Task: estimate the rev-vdW-DF2 result for the band of the skeletal bend at Mo bonded to three N and O (mixed with the skeletal bend at N bonded to two C and Mo; 2 modes per cell) at the reacting site before the step O-Mo(NMe2)3* → O-MoH(NMe2)2* + MeN=CH2 (earlier: Mo(NMe2)4 binds at O-H and loses NMe2 as HNMe2) on α-cristobalite SiO2(101) with a single-silanol density of 4.9 nm⁻² (supercell cross-section 1.6 nm²) (remark: such values missed their lab check in r2SCAN+rVV10; less sure, as it couples to atoms that were held).
Answer: intensity-weighted harmonic frequency ΣI_iω_i/ΣI_i 339 cm^-1